At the r2SCAN meta-GGA level, AuIn2Sn2Sb(11-20) surface (R-3m, #166) (film thickness 5.4 Å) (remark: doubtful) shows a density of states within about 0.2 eV of the Fermi level of 0.543 states/eV per atom.

At the DFT (PBEsol) level, YNb3Fe8 (P3m1, #156) (remark: doubtful) shows a density of states within about 0.4 eV of the Fermi level of 1.257 states/eV per atom, a spin polarisation near the Fermi level of -10.16 % and a largest spin moment on one atom of 1.473 μB.

At the EV93 level, a neutral Ca vacancy defect in CaRh2GaGe (I4mm, #107) (25 atoms per supercell) shows a density of states within about 0.4 eV of the Fermi level of 0.417 states/eV per atom.

At the r2SCAN meta-GGA level, a neutral Ge vacancy defect (next to 4 Ge) in Ge2Si (P31m, #157) (36 atoms per supercell) (remark: doubtful) shows a net spin moment of the cell of 0.249 μB and a largest spin moment on one atom of 0.041 μB.

At the r2SCAN+rVV10 level, CaY3Ag4 (P4/mmm, #123) shows a density of states within about 0.4 eV of the Fermi level of 0.667 states/eV per atom.

At the HSE06 hybrid DFT level, CeRu2P2 (I4/mmm, #139) shows a density of states within about 0.4 eV of the Fermi level of 0.382 states/eV per atom.

According to HSE06 hybrid DFT, BaTiAs2O8 (P-3, #147) has a calculated band gap of 4.54 eV.

According to HSE06 hybrid DFT, NaLi2Sb(110) surface (Fm-3m, #225) (film thickness 16.7 Å) has an ionization energy of 4.00 eV.